First-principles data

At the HSE06 level, Pb2Cd2SeTe3 (I4/mmm) shows a density of states N(E) averaged over approximately E_F ± 0.2 eV of 0.139 states/eV per atom.
According to TASK, Sn₂TeO₆ (P-31m, no. 162) has a direction-averaged hole mass m_h (harmonic mean) of 3.402 m₀.
According to PBEsol, Ni₄PdMnFe₂ (P4/mmm, no. 123) has a lowest zone-center optical phonon frequency (negative if imaginary) of 144.6 cm^-1.
According to r2SCAN, Co₆TiGe₅ (Cmmm, no. 65) has a magnetic moment per atom of 0.47 Bohr magnetons per atom.
According to AM05, hexagonal hafnium diboride (+1% uniaxial strain along [0001]) (remark: without LO-TO splitting) has an ω_max(Γ) of 847 cm^-1.
At the r2SCAN level, TaHf₂TiSi₄ (Pmmm, no. 47) (-1.5% uniaxial strain along [100]) shows a lattice parameter along the a axis of 3.665 Å, a lattice constant b of 4.623 Å, a lattice parameter c of 7.607 Å, a mass per unit volume of 8.994 g/cm³, a ⟨d_NN⟩ of 2.615 Å and a shortest Hf nearest-neighbour distance of 2.683 Å.
At the HSE06 level, Ag₇Co (Fm-3m, no. 225) (remark: not the ground state) shows a density of states N(E) averaged over approximately E_F ± 0.2 eV of 0.264 states/eV per atom, a degree of spin polarisation around E_F of 0.39 %, a G_Hill of 37.35 GPa, an E_VRH of 98.65 GPa, an elastic tensor component C11 of 119.7 GPa and an elastic tensor component C12 of 77.74 GPa.
At the PET-OMat-S (machine-learned potential) level, IrCo₃N (Pm-3m, no. 221) shows a lowest zone-center optical phonon frequency (negative if imaginary) of 85.75 cm^-1.
At the HSE06 level, sodium aluminum double tungstate (NaAlW₂O₈) (P-3m1, no. 164) shows a calculated VBM–CBM gap of 6.22 eV.
At the evGW0@r2SCAN level, Pb2CdS2Se (Imm2) (+1.5% shear strain between [001] and [100]) shows a calculated E_g (direct) of 1.657 eV.
According to MS1, ZrBa₂GeO₆ (P4/mmm, no. 123) has a direction-averaged hole mass m_h (harmonic mean) of 1.491 m₀ and a median energy of optical transitions of 9.163 eV.
According to LDA, CdSn₃S₄ (Pm-3m, no. 221) has an E_form of -0.50 eV atom⁻¹.